Simulation summary

[hybrid DFT (HSE06)] tetragonal AgGaHg2S4 [I-42m], Pb incorporated on the Ag sublattice, 1 in 4 (remark: doubtful: it includes the strain energy of another functional's geometry): substitution energy E_sub = 1.13 eV